First-principles data

formula & space group & system & method & remark & result \\
\hline
orthorhombic NbMoCN & Pmn2$_{1}$, orthorhombic & - & PBEsol & doubtful: it includes the strain energy of another functional's geometry & relative energy vs. the P3m1 ordering with 25% heteroatomic pairs 16.55 meV per atom \\
B20 PtAl & P2$_{1}$3, cubic & at 6 GPa & SevenNet-l3i5 (machine-learned potential) & - & volume 14.4 A^3/atom \\